Calculated properties

Task: estimate the PBE result for the (10-10) surface of SnSiC2 [P63mc] (14.5 Å film).
Answer: work function 5.0 eV

Task: estimate the rev-vdW-DF2 result for a two-dimensional (2D) nanosheet of HfPtS₂Te₂ [#6] (1 layer) (remark: doubtful).
Answer: work function 3.9 eV